Simulation summary

Task: estimate the RPBE result for the (01-12) facet of rhombohedral CoBe3Al2 [R-3m, No. 166].
Answer: Cl adsorption energy (RPBE) -1.73 eV, ΔE_OH* (RPBE) -1.77 eV and DFT-RPBE adsorption energy of atomic chlorine minus that of OH 0.03 eV

Q: What does RPBE give for the (001) facet of tetragonal UNi2As2 [P4/nmm, No. 129]?
A: The Cl adsorption energy (RPBE) is 0.01 eV.

Q: What does RPBE give for the (110) surface of Ni2NbSn [Fm-3m]?
A: The Cl adsorption energy (RPBE) is -1.56 eV, the ΔE_OH* (RPBE) is -0.99 eV and the DFT-RPBE adsorption energy of atomic chlorine minus that of OH is -0.57 eV.

Task: estimate the RPBE result for the (101) facet of orthorhombic MgHgBi [Pnma, No. 62].
Answer: Cl adsorption energy (RPBE) -1.03 eV

Q: What does RPBE give for the (001) facet of orthorhombic TaNi6Sn [Pmm2, No. 25]?
A: The Cl adsorption energy (RPBE) is -1.73 eV, the ΔE_OH* (RPBE) is -1.36 eV and the DFT-RPBE adsorption energy of atomic chlorine minus that of OH is -0.37 eV.

Task: estimate the RPBE result for the (001) facet of monoclinic Hf2Ti2NbSn3 [C2/m, No. 12] (remark: relaxed again to a volume 9% larger than its try's).
Answer: Cl adsorption energy (RPBE) -2.24 eV, ΔE_OH* (RPBE) -2.03 eV and DFT-RPBE adsorption energy of atomic chlorine minus that of OH -0.21 eV

Q: What does RPBE give for the (001) surface of Ta5Ni6Sn6 [Cm]?
A: The Cl adsorption energy (RPBE) is -2.70 eV, the ΔE_OH* (RPBE) is -2.30 eV and the DFT-RPBE adsorption energy of atomic chlorine minus that of OH is -0.40 eV.

Q: What does RPBE give for the (010) facet of orthorhombic UAl3Si [Cmmm, No. 65]?
A: The Cl adsorption energy (RPBE) is -1.55 eV, the ΔE_OH* (RPBE) is -1.24 eV and the DFT-RPBE adsorption energy of atomic chlorine minus that of OH is -0.31 eV.

Q: What does RPBE give for the (10-10) facet of hexagonal Hf3Ti2Sn3 [P6_3/mcm, No. 193]?
A: The Cl adsorption energy (RPBE) is -1.91 eV, the ΔE_OH* (RPBE) is -1.66 eV and the DFT-RPBE adsorption energy of atomic chlorine minus that of OH is -0.25 eV.